Simulation summary

Crystal & Space group & System & Method & Remark & Result \\
\hline
diamond cubic elemental silicon & Fd3̄m, #227 & (Nᵢ–Oᵢ) defect complex, charge +1, Cs symmetry, local vibrational mode: the 6th highest of 6 & DFT-r2SCAN & - & harmonic wavenumber 532 1/cm; harmonic frequency ω with nitrogen-15 substituted for the defect's nitrogen-14 atom 532 1/cm; harmonic vibrational frequency with ¹⁸O substituted for ¹⁶O at the defect O atom 525 1/cm \\
a-Al₂O₃ with an OH site density of 7.2 sites/nm² & - & reaction O-H* + AlMe3 → O-AlMe2* + CH4 (AlMe3 = trimethylaluminium) at a full inhibitor layer of bis(dimethylamino)dimethylsilane (bound by SiMe2(NMe2)2 + H* → SiC4H12N* + C2H7N; 1.8 per nm²), 1.11 nm² slab cell, gas phase at 10 Pa & transition-state theory on ωB97M-V//r2SCAN+rVV10 & not checked against measurements; one patch of a glass that a learned potential made; the slab has a lower form; with estimated vibrations & Arrhenius parameter E_a for the rate constant from the adsorbed state at 250 °C 1.17 eV; log10[k(250 °C)/s⁻¹] for the adsorbed precursor state reacting 1.9; log10(k_rev/s⁻¹) at 250 °C -9.1; E_A (Arrhenius) for volatile product desorption at 250 °C 0.16 eV; decadic logarithm of the rate constant for release of the gaseous product from the surface in s⁻¹ at 250 °C 11.5; log10 of the reaction probability at 250 °C -2.2 \\
reaction Ni(CH2CHCH2)(Cp)* → Ni(CH2CHCH2)* + (Cp)* on Al/Ni-terminated NiAl(110) precovered with 2.1 CH2CHCH2 per nm² & - & slab area 0.94 × 10⁻¹⁴ cm² per cell & harmonic transition-state theory on optB88-vdW//rev-vdW-DF2 & the same calculation in rev-vdW-DF2 missed its lab check on clean surfaces' barriers; a lower path may have been missed; DFT didn't follow the whole path; may be too fast, as any rise to the separated fragments isn't counted & log10 of the forward rate coefficient in s⁻¹ at 200 °C 2.7; log10 of the forward rate coefficient in s⁻¹ at 300 °C 4.7; log10 of the forward rate coefficient in s⁻¹ at 400 °C 6.0; log₁₀ of the reaction probability per gas-surface collision at 300 °C, without blocking by the layer -5.2 \\
a-InGaZnO₄ obtained at a quenching rate of 270 K ps⁻¹ & - & O atom (bonded to 2 Ga and 1 Zn at 1.83 to 1.96 Å), pristine, quenched model 3 & DFT-r2SCAN & such values missed their lab check; a learned potential made the glass & C_Q(¹⁷O) 5.04 MHz; electric field gradient asymmetry parameter 0.77 \\
zinc-blende carborundum & - & B_{Si} defect, defect charge -1, conc. 1E20 cm-3, temp. 300 K, relaxation-time approx., w/o free-carrier scattering & r2SCAN + T-matrix and Boltzmann transport & this method missed its lab check on dopants that give free carriers; the defect's scattering is probably a little low & 50% accumulation frequency of the lattice thermal conductivity 4.6 THz; phonon MFP Λ at κ_cum/κ_L = 50% 760 nm \\
gas-phase electron-impact dissociative ionization NbFCl₃ + e⁻ → F⁺ + NbCl₃ + 2e⁻ & - & - & ωB97M-V//ωB97X-D3(BJ) & not checked against measurements & thermodynamic threshold (T = 0 K) 22.98 eV \\
the reaction NH2* → NH* + H* on Mo(321) & - & - & RPBE//rev-vdW-DF2 & - & intrinsic activation energy of the surface step, from the adsorbed reactant 1.25 eV \\
amorphous Ga-Zn oxide (Ga:Zn = 1:2) & - & O atom (bonded to 4 Zn; to 1 Ga and 3 Zn without the defect; 2.36 Å from the defect) at an O vacancy holding one H (charge -1; as H on metal; the missing O was bonded to 1 Ga and 3 Zn; nearest metals Zn at 1.5 Å, Zn at 1.6 Å, Zn at 1.8 Å, Zn at 2.0 Å and Zn at 3.3 Å) & HSE06 on r2SCAN geometries & such values missed their lab check; a learned potential made the glass; metals trap two of the electrons, and in HSE06 such forms are almost never as stable as charge +1 & C_Q(¹⁷O) -1.66 MHz \\
N_O with an additional F near the a-SiO₂/a-InGaZnO₄ interface, model 2 & - & distance from interface 1 into the amorphous InGaZnO₄: 6.4 Å & DFT-r2SCAN & one site in one model; a metastable level in HSE06; the glass itself may hold the carrier; includes a wider rearrangement of the stack; the same calculation in HSE06 missed its lab check & E(+2/+1) − E_V, with E_V of amorphous InGaZnO₄ 0.27 eV; E(+1/0) − E_V, with E_V of amorphous InGaZnO₄ 1.11 eV \\
gaseous AlMe2I & - & name: iododimethylaluminium & binary-encounter-Bethe (BEB) theory on Hartree-Fock orbitals with an ωB97M-V threshold & not checked against measurements & total electron-impact ionization cross section Q_ion(70 eV) 14.1 Å²; total electron-impact ionization cross section Q_ion(100 eV) 13.1 Å²; total electron-impact ionization cross section Q_ion(200 eV) 9.81 Å²; total electron-impact ionization cross section Q_ion(500 eV) 5.49 Å²; total electron-impact ionization cross section Q_ion(1000 eV) 3.26 Å² \\
gaseous SbEtCl2 & - & name: dichloro(ethyl)antimony & binary-encounter-Bethe (BEB) theory on Hartree-Fock orbitals with an ωB97M-V threshold & not checked against measurements & ⟨σ_ion v⟩ for Maxwellian electrons at kT_e = 2 eV 3.7e-16 m³/s; ⟨σ_ion v⟩ for Maxwellian electrons at kT_e = 3 eV 3.1e-15 m³/s; ⟨σ_ion v⟩ for Maxwellian electrons at kT_e = 5 eV 2.1e-14 m³/s; ⟨σ_ion v⟩ for Maxwellian electrons at kT_e = 10 eV 1.1e-13 m³/s \\
grain boundary diffusion of As along the Σ5 (210)[001] symmetric tilt grain boundary in fcc Cu & - & - & DFT-PBEsol & the same calculation in r2SCAN missed its lab check & activation energy for diffusion along [001] (including any defect formation energy) 0.94 eV \\
Br adatom on free-standing monolayer 2H-WSe₂ & - & - & dielectric-dependent range-separated hybrid r2SCAN & such values missed their lab check & ε(0/-) − E_v 1.17 eV; E_c − ε(0/-) 1.41 eV; charge-state transition energy E(0/-1) on the absolute vacuum scale -4.60 eV \\
clean strained-Si (001) surface (2×1, −1.5% in-plane strain) & - & reaction As (second layer) + Si (top layer) → As (top layer) + Si (second layer) (direct exchange between the top two layers; the two bonded atoms swap places directly, with no adatom or vacancy to help), slab model with a 2.29 nm² lateral cell & RPBE//r2SCAN+rVV10 & not checked against measurements & energy of the products relative to the reactants -0.95 eV \\
gaseous Al(allyl)3 & - & name: tris(allyl)aluminium & ωB97M-V//ωB97X-D3(BJ) & - & ΔE_relax (cation, neutral geometry → rearranged cation geometry) -0.62 eV \\
α-cristobalite SiO2(101) with 4.9 F per nm² & - & Cl atom (bonded to Al) of intact adsorbed AlMe2Cl, coverage 0.61 per nm² & r2SCAN+rVV10 & - & d_Cl-Al 2.15 Å; perpendicular height above the outermost heavy atom of the adsorbate-free substrate 0.8 Å \\
AgHf₂ & I4/mmm, #139 & - & RPBE & - & cell parameter a 3.249 Å; unit cell dimension c 12.171 Å \\
missing oxygen atom near the interface of o-Hf₀.₅Zr₀.₅O₂(100) on a-SiO₂ & - & 5.7 Å into the orthorhombic Hf₀.₅Zr₀.₅O₂ layer from interface 2, coordinated by 2 Hf plus 1 Zr & HISS & one site in one model; shallow levels aren't counted; the defect moves or rebonds away from this site & most stable charge state for E_F at the valence band maximum of orthorhombic Hf₀.₅Zr₀.₅O₂ 2 e; stable charge state with the Fermi level at the CBM of orthorhombic Hf₀.₅Zr₀.₅O₂ -2 e \\
t-HfO₂:Gd (P42/nmc) with 12.5% Gd on the cation sublattice and 3.12% charge-compensating V_O on the O sublattice & - & in-plane lattice fixed to the polar phase's (001) plane at +2% biaxial strain, most stable orientation of this phase, one Hf₂₈Gd₄O₆₂ special quasirandom structure & r2SCAN+rVV10 & not checked against measurements; the tetragonal cell is distorted, and is tetragonal only on average & orientationally averaged ε_∞ 4.55 \\
the gas-phase dissociative ionization e⁻ + Fe(CO)4(OH2) → Fe(CO)4⁺ + H2O + 2 e⁻ & - & - & r2SCAN-D4//ωB97X-D3(BJ) & not checked against measurements; the double hybrid and the other functionals disagree; a ground state's spin is unsure & thermodynamic threshold (T = 0 K) 8.25 eV \\
carbon & Fd3̄m, #227 & vacancy-mediated Sn diffusion on the C sublattice, path: the lowest for long-range travel, charge -2 & DFT-r2SCAN & depends on the cell's size; this method missed its lab check & volume of migration, defined as +∂E_m/∂p 6.0 Å³; minimum ∂E_m/∂ε_biax over orientations, (001) plane, tensile strain positive -501 meV/%; strain derivative of the migration barrier for biaxial strain in the (001) plane (tensile positive), maximum over orientations 92 meV/%; (∂E_m/∂ε)_min over orientations, uniaxial stress along [110], tension positive -247 meV/%; maximum strain derivative of the migration barrier over orientations, uniaxial stress along [110] (tensile strain positive) 333 meV/% \\
gas-phase dissociation Hf(MeCp)2⁻ → Hf(MeCp)⁻ + MeCp & - & - & ωB97M-V//ωB97X-D3(BJ) & not checked against measurements; a ground state's spin is unsure; more diffuse functions might bind the anion more & energy of dissociation at 0 K 4.34 eV \\
free-standing (111) slab of monoclinic (P21/c) HfO₂ with 5 cation layers & - & each surface carrying 6 added H₂O per 49 Å² & one-shot HSE06 on r2SCAN+rVV10 orbitals and geometries & not checked against measurements & relative energy ΔE taking the bulk m-phase (P21/c) and isolated H₂O at 0 K as zero -131.0 meV per cation \\
Pd₂Ta & Immm, #71 & - & RPBE & not checked against measurements & areal ballistic conductance for transport normal to the (001) plane 0.481 ×10¹⁵ S/m²; areal ballistic conductance for transport normal to the (100) plane 0.891 ×10¹⁵ S/m²; areal ballistic conductance for transport normal to the (010) plane 0.859 ×10¹⁵ S/m²; areal ballistic conductance for transport normal to the (110) plane 0.874 ×10¹⁵ S/m²; areal ballistic conductance for transport normal to the (101) plane 0.877 ×10¹⁵ S/m²; areal ballistic conductance for transport normal to the (011) plane 0.808 ×10¹⁵ S/m² \\